With vdW-DF3-opt2, we obtain for the (1 1 0) face of Mo2W3Nb (Imma) (film thickness 8.1 Å) a workfunction of 4.28 eV. Calculations on the (0 1 0) face of AlZn3Ca2 (Cm) (film thickness 6.7 Å) with DFT (LDA) yield a workfunction of 3.69 eV. Calculations on the (0 1 0) face of NiCa2 (Pnma) (film thickness 7.9 Å) with DFT-PBEsol yield a workfunction of 2.81 eV. Calculations on the (11-20) face of Hg2Ca (P6/mmm) (film thickness 4.9 Å) with HSEsol yield a workfunction of 3.47 eV. With DFT-HSE06, we obtain for the (11-20) face of NbTa2CN2 (P3m1) (film thickness 8.9 Å) a workfunction of 4.45 eV. With DFT-PBEsol, we obtain for the (10-10) surface of Sc6PtSe2 (P-62m) (19.4 Å film) a workfunction of 3.33 eV. Calculations on the (1 1 1) face of L12 Rh3Ta (Pm-3m) (film thickness 13.3 Å) with r2SCAN+SOC yield a workfunction of 4.95 eV. With DFT-r2SCAN, we obtain for the (1 0 0) face of Ga5Co2Ba (Immm) (film thickness 4.0 Å) a workfunction of 2.88 eV. Calculations on the (1 0 0) face of W5Nb4 (I4/mmm) (film thickness 4.8 Å) with DFT-HSE06 yield a workfunction of 3.77 eV. With DFT-HSE06, we obtain for a (001)-cut slab of InCu5Au6 (~13 Å slab cut parallel to {110} of the cubic parent structure, with Ag occupying the outermost Au sites) a workfunction of 4.53 eV. Calculations on a (100)-cut slab of NiPtFeMo (thickness ≈ 7 Å) with optB86b-vdW yield a workfunction of 4.91 eV. Calculations on the (1 1 1) face of ordered W0.5Mo0.5 (Fd-3m) (film thickness 3.6 Å) with r2SCAN+SOC yield a workfunction of 4.21 eV. With DFT-PBEsol, we obtain for the (110) surface of Pt3AuZn4 (P4/mmm) (4.0 Å film) a workfunction of 4.83 eV. With BEEF-vdW, we obtain for the (11-20) surface of HfZrB4 (P6/mmm) (6.3 Å film) a workfunction of 4.38 eV. Calculations on the (1 0 0) face of IrMgP (Pnma) (film thickness 9.5 Å) with DFT-r2SCAN yield a workfunction of 4.43 eV. With DFT-r2SCAN, we obtain for the (1 1 0) face of Al2Ni2PtCo (P4mm) (film thickness 6.0 Å) (remark: doubtful) a workfunction of 4.94 eV.